Simulation summary

1. AsBi2Ca6P (No. 14): r2SCAN+rVV10 highest phonon frequency 321 cm-1, highest longitudinal phonon frequency at gamma 321 cm-1, mean phonon frequency 145 cm-1, Debye temperature of the mean phonon frequency 278 K, widest phonon gap 11 cm-1, zero point energy 26.9 meV/atom
2. F12GeTe2 (No. 58): r2SCAN+rVV10 highest phonon frequency 703 cm-1, highest longitudinal phonon frequency at gamma 701 cm-1, mean phonon frequency 298 cm-1, Debye temperature of the mean phonon frequency 572 K, widest phonon gap 56 cm-1, zero point energy 55.5 meV/atom